Calculated properties

PBEsol predicts that PdHfTe$_{4}$ [P-3m1, trigonal] has a volume of 26.7 Å3/atom.

PET-OMat-S (machine-learned potential) predicts that BiRb$_{2}$Cs [Fm-3m, cubic] has a volume of 49.0 Å3/atom.

HSE06 predicts that Al$_{2}$CuAgTi$_{2}$ [P-6m2, hexagonal] has a lowest zone-center optical phonon frequency (negative if imaginary) of 94.21 cm^-1.

optB88-vdW gives Al$_{3}$Cu [P-3m1, trigonal] a computed electronic band gap of 0.00 eV.